DFT results

We ran DFT (PBE) on RuNiAl2 [P4/mmm] and found that its density of states within about 0.2 eV of the Fermi level is 0.351 states/eV per atom, its mean Fermi velocity is 5.300 10⁵ m/s, its shear modulus (Hill average) is 100.9 GPa, its Young's modulus (Hill average) is 254.3 GPa, its elastic constant C11 is 283.2 GPa and its elastic constant C12 is 128.9 GPa.
We ran B3LYP on Zr3Ge3N8 [C2] (+0.5% equibiaxial strain in (100)) and found that its computed smallest direct gap is 3.136 eV.